DFT results

When 3C-SiC (F-43m) with Te on 3.12% of the Si sites (1.5×10²¹ cm⁻³) (periodic array of neutral dopants, at the undoped r2SCAN lattice, site symmetry -43m, no spin-orbit coupling) is calculated with LAK on r2SCAN geometries (remark: the same calculation in HSE06 missed its lab check; another form is close in energy, and other methods may prefer it), the theoretical change in the gap between the host-like VBM and CBM on doping is -0.182 eV.

We ran HSE06 on r2SCAN geometries on SnO2 (P42/mnm) with a substitutional chlorine concentration of 1.1×10²¹ cm⁻³ (2.08% of the oxygen positions) (ordered neutral dopants, lattice constants fixed at pristine r2SCAN values, dopant site symmetry mm2, SOC neglected) (remark: this method missed its lab check; another form is close in energy, and other methods may prefer it) and found that its theoretical change in the gap between the host-like VBM and CBM on doping is -0.106 eV.

We ran DFT (r2SCAN) on SnO2 (P42/mnm) with a substitutional titanium concentration of 1.7×10²¹ cm⁻³ (6.25% of the tin positions) (neutral dopants in a periodic supercell, undoped r2SCAN lattice parameters, without SOC) (remark: the same calculation in HSE06 missed its lab check) and found that its theoretical change in the gap between the host-like VBM and CBM on doping is 0.171 eV.

We ran HSE06 on r2SCAN geometries on InP (space group F-43m) doped with Se to 1.2×10²¹ cm⁻³ (6.25% substitution of P) (periodically repeated neutral impurity, at the pure host's r2SCAN+rVV10 lattice constants, SOC not included) (remark: this method missed its lab check) and found that its theoretical change in the gap between the host-like VBM and CBM on doping is -0.060 eV.

We ran TASK on r2SCAN geometries on SnO2 (P42/mnm) with a substitutional fluorine concentration of 1.1×10²¹ cm⁻³ (2.08% of the oxygen positions) (neutral dopants in a periodic supercell, undoped r2SCAN lattice parameters, without SOC) (remark: the same calculation in HSE06 missed its lab check) and found that its theoretical change in the gap between the host-like VBM and CBM on doping is -0.066 eV.

When 2H-MoTe2 (P63/mmc) with Nb on 12.5% of the Mo sites (1.6×10²¹ cm⁻³) (bulk layered crystal, periodic array of neutral dopants, at the undoped r2SCAN+rVV10 lattice, no spin-orbit coupling) is calculated with r2SCAN on r2SCAN+rVV10 geometries (remark: the same calculation in HSE06 missed its lab check), the theoretical change in the gap between the host-like VBM and CBM on doping is -0.058 eV.

We ran LAK on r2SCAN geometries on Si3Ge (space group P-4m2) in which N replaces 2.08% of the Si atoms (7.5×10²⁰ cm⁻³) (ordered alloy, periodic array of neutral dopants, site beside 4 Si, at the undoped r2SCAN lattice, site symmetry m, no spin-orbit coupling) (remark: not checked against measurements; other states lie between the host-like edges) and found that its theoretical change in the gap between the host-like VBM and CBM on doping is 0.051 eV.

We ran DFT (r2SCAN) on InAs (space group F-43m) doped with Cd to 1.1×10²¹ cm⁻³ (6.25% substitution of In) (periodically repeated neutral impurity, at the pure host's r2SCAN+rVV10 lattice constants, SOC not included) (remark: the same calculation in HSE06 missed its lab check) and found that its theoretical change in the gap between the host-like VBM and CBM on doping is 0.017 eV.